[rev-vdW-DF2] Hf2TiS3Se3 in R3: mean atomic volume = 22.3 Å3/atom
[DFT (PBEsol)] Pd4Te in P-421c (remark: without LO-TO splitting): highest Γ-point phonon frequency = 229 1/cm
[DFT (PBEsol)] BaMnWO6 in P312: computed largest energy gap near the Fermi level = 1.543 eV, computed highest occupied to lowest unoccupied eigenvalue gap = 1.543 eV
[PET-OMat-S (machine-learned potential)] Ru2CoNiGe4 in Cm: bulk elastic modulus = 157 GPa
[MS-PBEl] HfSe in P63/mmc, neutral Hf vacancy, Se-rich case, periodic cell with 36 atoms (remark: doubtful: it includes the strain energy of another functional's geometry): ΔE_f = -1.37 eV
[r2SCAN meta-GGA] CaGa4(010) in C2/m, 6.1 Å thick (remark: doubtful): E_vac − E_F = 3.80 eV
[DFT-LDA] NbCrP in P31m, As substituting for P (next to 6 Cr and 3 Nb), 1 in 9 (remark: doubtful: it includes the strain energy of another functional's geometry): energy of substitution = 1.13 eV
[MGGAC] Pd2AsTe(11-20) in P-6m2, 9.9 Å thick (remark: doubtful): density of states within about 0.2 eV of the Fermi energy = 0.489 states/eV per atom